Calculations on the reaction Ru(Me-amd)* → Ru(CH3NC(CH3)NCH2)* + H* on Ru(0001) (Me-amd: N,N'-dimethylacetamidinate) with rev-vdW-DF2 yield a C-H bond length in the transition state (breaking bond) of 1.48 Å, an absolute value of the transition-state imaginary frequency, frozen slab of 887 cm-1, a q_ads(TS), net Bader charge of -0.54 e and a ΔZPE‡ (forward) of -0.19 eV.
Calculations on the reaction CH2CHC(O)CHCHCCH* + O* → CHCHC(O)CHCHCCH* + OH* on Mo(110) with rev-vdW-DF2 yield a C-H bond length in the transition state (breaking bond) of 1.57 Å, a H-O bond length in the transition state (forming bond) of 1.20 Å, an absolute value of the transition-state imaginary frequency, frozen slab of 1355 cm-1, a q_ads(TS), net Bader charge of -3.38 e and a ΔZPE‡ (forward) of -0.12 eV.